Q: What does r2SCAN meta-GGA give for orthorhombic ordered AlOBr0.5Cl0.5 [#25]?
A: The density is 3.44 g/cm3, the signed distance to the hull of all other phases (positive above) is 30 meV/atom and the cohesive energy is 5.07 eV per atom.